{"formula": "Sr3NiCoO5", "sg": "C2/c", "xc": "r2SCAN+U", "magnetic moment per atom [μ_B/atom]": 0.00}
{"formula": "Tl₂Cu₃FeSe₄", "sg": "Cmme", "xc": "DFT (r2SCAN)", "magnetic moment per atom [μ_B/atom]": 0.00}